Computed values

ordered Ta₀.₂₅Nb₀.₇₅S₂, freestanding sheet
functional: GGA-PBEsol
remark: doubtful: the cell and its end members may not have kept one structure
mixing enthalpy ΔH_mix with respect to TaS₂ and NbS₂ in the same 2D structure: -2.330 meV atom⁻¹